| crystal | symmetry | system | theory | remark | result |
|---|---|---|---|---|---|
| NbTiSiGe | Pmmm | - | rSCAN | - | density of electronic states g(E) within roughly 0.4 eV on either side of the Fermi level 0.474 states/eV per atom |
| La2Al3In | Pmm2 | Zn_Al center (next to 2 Al and 1 In), Zn doping level: 16.7% | RPBE | - | density of electronic states g(E) within roughly 0.4 eV on either side of the Fermi level 0.665 states/eV per atom |
| TiNb2MoSi8 | C222 | In_Si center (next to 1 Mo, 3 Nb, 9 Si and 1 Ti), 1 of 16 replaced | DFT (PBEsol) | - | density of electronic states g(E) within roughly 0.4 eV on either side of the Fermi level 0.385 states/eV per atom |
| dicobalt germanide | Pnma | - | DFT (PBE) | - | density of electronic states g(E) within roughly 0.4 eV on either side of the Fermi level 1.021 states/eV per atom; electron spin polarization in an energy window around EF -17.11 %; max. atomic spin moment ms 0.559 Bohr magnetons |
| CuAl7 | C2/m | neutral V_Cu center, supercell of 32 atoms | optB88-vdW | - | density of electronic states g(E) within roughly 0.4 eV on either side of the Fermi level 0.367 states/eV per atom |
| MnFe3 | P4/mmm | neutral Mn vacancy, 32-atom cell | DFT (PBEsol) | - | density of electronic states g(E) within roughly 0.4 eV on either side of the Fermi level 1.268 states/eV per atom; electron spin polarization in an energy window around EF 37.84 %; total spin moment ms of the cell 55.81 Bohr magnetons; max. atomic spin moment ms 1.993 Bohr magnetons |
| rock-salt chromium mononitride | - | W_Cr center, 1 of 16 replaced | DFT (PBEsol) | not the ground state | density of electronic states g(E) within roughly 0.4 eV on either side of the Fermi level 0.863 states/eV per atom; electron spin polarization in an energy window around EF 49.26 %; total spin moment ms of the cell 32.24 Bohr magnetons; max. atomic spin moment ms 1.873 Bohr magnetons |
| W2MoCrN4 | P-3m1 | O substituting for N (next to 3 Cr and 3 W), 6.25% O | DFT (PBE) | doubtful | density of electronic states g(E) within roughly 0.4 eV on either side of the Fermi level 0.530 states/eV per atom |
| NbSnS4 | P-3m1 | - | PBE+D3(BJ) | - | density of electronic states g(E) within roughly 0.4 eV on either side of the Fermi level 0.310 states/eV per atom |
| Li2AuGa | F-43m | Cd_Ga center, 1 of 8 replaced | DFT (r2SCAN) | - | density of electronic states g(E) within roughly 0.4 eV on either side of the Fermi level 0.283 states/eV per atom |
| cubic perovskite KBiO3 | Pm-3m | - | DFT (PBEsol) | doubtful | density of electronic states g(E) within roughly 0.4 eV on either side of the Fermi level 0.262 states/eV per atom |
| YLu3Hf8Zr4 | P-6m2 | - | DFT (PBEsol) | - | density of electronic states g(E) within roughly 0.4 eV on either side of the Fermi level 0.946 states/eV per atom; enthalpy of mixing ΔH_mix from the P-6m2 end members LuHf2Zr and YHf2Zr 1.440 meV per atom |